First-principles data

Q: What does DFT-PBE give for In replacing Sn in O₆Si₂Sn (C2) (1 in 4) (remark: doubtful: it includes the strain energy of another functional's geometry)?
A: The substitutional energy is 2.26 eV.

Task: estimate the PBE+D3(BJ) result for P replacing Se in SbSeI (antimony selenide iodide) (Pnma) (1 in 8).
Answer: substitutional energy 1.66 eV

Task: estimate the PET-OMat-S+D3(BJ) (machine-learned potential) result for Pb replacing In in InO₇ScSi₂ (C2) (1 in 4).
Answer: substitutional energy 1.99 eV

Q: What does DFT-PBE give for Cd substituting for Hg (site 3 of 6) in Hg2SSe (P3m1) (1 in 18) (remark: doubtful: it includes the strain energy of another functional's geometry)?
A: The substitutional energy is -0.98 eV.

Task: estimate the MACE-MPA-0 (machine-learned potential) result for Sb substituting for Mg in spinel MgRh2O4 (Fd-3m) (1 in 4).
Answer: substitutional energy 4.38 eV

Q: What does PBEsol+D3(BJ) give for Te replacing Se (site 2 of 6) in magnesium cadmium zinc selenide (MgCd₄ZnSe₆) (Pm) (1 in 12) (remark: doubtful: it includes the strain energy of another functional's geometry)?
A: The substitutional energy is 0.66 eV.

Task: estimate the DFT-r2SCAN result for In substituting for Hg in HgZnSeTe (R3m) (1 in 7) (remark: doubtful).
Answer: substitutional energy -0.33 eV

Task: estimate the revPBE result for Pb replacing Sb (6-fold site) in GeSb₄Te₄ (P3̄m1) (1 in 16) (remark: doubtful: it includes the strain energy of another functional's geometry).
Answer: substitutional energy -0.75 eV

Q: What does MACE-MPA-0 (machine-learned potential) give for Ti substituting for Zr in ZrO2 (P42/nmc) (1 in 8)?
A: The substitutional energy is 1.21 eV.

Task: estimate the MACE-MPA-0 (machine-learned potential) result for As replacing Si (next to 4 Co) in cobalt nickel silicide (CoNiSi₄) (P4/nmm) (1 in 32).
Answer: substitutional energy 0.90 eV

Q: What does DFT-r2SCAN give for Pt substituting for Fe in TiFe (Pm-3m) (1 in 16) (remark: doubtful: it includes the strain energy of another functional's geometry)?
A: The substitutional energy is -0.95 eV.

Q: What does DFT-PBEsol give for P replacing S in rock salt lead sulphide (1 in 16) (remark: doubtful: it includes the strain energy of another functional's geometry)?
A: The substitutional energy is 2.07 eV.